Calculated properties

Calculations on As replacing Si (AsSi) (next to 3 Ge and 1 Si) in ordered Ge$_{0.75}$Si$_{0.25}$ in C2, #5 (1 out of 6) with DFT-LDA (remark: doubtful: it includes the strain energy of another functional's geometry) yield a substitution energy of 0.29 eV.
With HSE12s, we obtain for the (110) surface plane of Heusler ZrCo$_2$Al (d$_{slab}$ = 8.5 Å) a density of states within about 0.2 eV of the Fermi level of 0.437 states/eV per atom, a spin polarisation near the Fermi level of -30.82 % and a largest spin moment on one atom of 1.755 μB.
Calculations on neutral N in an interstitial position ($\mathrm{N_{i}}$) in Mg$_2$YPd$_5$ in I4/mmm, #139 (supercell size: 32 atoms, reference: pure elements) with r²SCAN+D3(BJ) (remark: doubtful: it includes the strain energy of another functional's geometry) yield a formation energy of 0.74 eV.
With PET-OMat-S (machine-learned potential), we obtain for Hf$_2$ZrPdNiCuAl$_3$ in Pm, #6 a transverse speed of sound in a polycrystal of 2.524 km/s and an elastic Debye temperature of 329.3 K.
Calculations on the (101) surface plane of La$_3$Zn$_2$ in I4/mmm, #139 (d$_{slab}$ = 7.3 Å) with DFT (r2SCAN) yield a surface energy of 0.97 J/m².
Calculations on Li replacing Al (LiAl) (site 2 of 2) in rhombohedral Al$_4$C$_3$ (1 out of 16) with PET-OMat-S (machine-learned potential) yield a substitution energy of 1.80 eV.
Calculations on the (110) surface plane of K$_2$NaCrF$_6$ in Fm$\bar{3}$m, #225 (d$_{slab}$ = 8.8 Å) with HISS yield a calculated band gap of 6.42 eV.
Calculations on a neutral Au self-interstitial ($\mathrm{Au_{i}}$) in Sr$_2$Au$_2$Sb in C2/m, #12 (supercell size: 30 atoms, reference: pure elements) with DFT (PBEsol) (remark: doubtful: it relaxed to a cell whose proportions differ from the given one's by over 8%) yield a formation energy of 0.73 eV.